DFT results

Calculations on the P_Al defect in sapphire (alumina) (charge -2, atom: Al with 6 O at 1.82 to 2.35 Å, 2.5 Å from the defect) with r2SCAN yield an Al Bader charge q (ground state) of 2.46 e and a shift in the QTAIM atomic charge of Al from its value in the defect-free crystal of -0.05 e. Calculations on the Pt_Al defect in aluminum nitride (charge -3, atom: Al with 4 N at 1.88 to 1.99 Å and 1 Pt at 2.45 Å, 2.4 Å from the defect) with r2SCAN yield an Al Bader charge q (ground state) of 2.40 e and a shift in the QTAIM atomic charge of Al from its value in the defect-free crystal of 0.00 e. With r2SCAN on r2SCAN+rVV10 geometries, we obtain for a surface Al atom (bonded to 6 Ni and 4 Al, and to F of the adsorbate; 0.1 Å above the adsorbate-free surface's top heavy atom; one of 2 alike) beside reacted F2 (split into 2 × F (on Al)) on clean NiAl(110) surface (coverage 1.08 per nm²) (remark: other products may be lower) a ground-state QTAIM charge of Al of 1.73 e and a QTAIM charge of Al in the presence of the core hole, including the hole's charge of 0.40 e. With r2SCAN on r2SCAN+rVV10 geometries, we obtain for a surface Al atom (bonded to 6 Ru and 4 Al, and to Cl of the adsorbate; 0.1 Å below the adsorbate-free surface's top heavy atom) beside intact adsorbed WCl6 on bare RuAl(110) (coverage 1.00 per nm²) (remark: at best metastable, as a reacted form is lower) a ground-state QTAIM charge of Al of 1.90 e and a QTAIM charge of Al in the presence of the core hole, including the hole's charge of 0.55 e.